Experiment gives bulk Al2O3 (phase not stated) a band gap of 8.7 eV (approximate value). The (001) facet of Al<sub>2</sub>O<sub>3</sub> (aluminum(III) oxide) [C2/c] (11.6 Å thick film) was studied in PBEsol, where its calculated band gap equals 3.82 eV.
Within r2SCAN, the (11-20) facet of Cd1 Hg1 S2 [P3m1] (4.1 Å thick film) is found to have a calculated band gap of 2.16 eV.
Within HISS+SOC, Mg1 Pt2 Ta1 [P4/mmm] is found to have a calculated band gap of 0.00 eV.
Within HISS, the (100) surface of Mn2Fe [C2/m] (4.3 Å film) is found to have a calculated band gap of 0.00 eV.